Formula	Case	Theory	Remark	Result
amorphous Ga-Zn oxide (Ga:Zn = 1:5)	Zn atom (bonded to 4 O; 3.00 Å from the defect) at an O vacancy with one H 2.1 Å away (charge -1; as H on metal; the missing O was bonded to 1 Ga and 2 Zn; the metals nearest to the vacant site are Ga at 1.4 Å, Zn at 1.7 Å, Zn at 1.7 Å, Zn at 2.9 Å and Ga at 3.2 Å)	LAK on r2SCAN geometries	such values missed their lab check; a learned potential made the glass; metals trap two of the electrons, and in HSE06 such forms are almost never as stable as charge +1; the sign means little, as η is near 1	⁶⁷Zn NQCC (C_Q) 20.3 MHz
amorphous In-Zn oxide (In:Zn = 1:5)	Zn atom (bonded to 4 O at 1.94 to 2.01 Å) (the higher in coupling of 2 such), defect-free, quenched sample 6	HSE06 on r2SCAN geometries	such values missed their lab check; a learned potential made the glass; the sign means little, as η is near 1	⁶⁷Zn NQCC (C_Q) 19.2 MHz
amorphous indium-zinc oxide (1:2 In:Zn)	Zn atom (bonded to 5 O at 1.99 to 2.15 Å), quenched structure 5, no defects	DFT (r2SCAN)	such values missed their lab check; a learned potential made the glass	⁶⁷Zn NQCC (C_Q) -6.2 MHz; EFG tensor asymmetry 0.78
amorphous gallium-zinc oxide (1:2 Ga:Zn)	Zn atom (bonded to 4 O at 1.88 to 2.04 Å), quenched structure 5, no defects	DFT (r2SCAN)	such values missed their lab check; a learned potential made the glass	⁶⁷Zn NQCC (C_Q) -22.0 MHz; EFG tensor asymmetry 0.54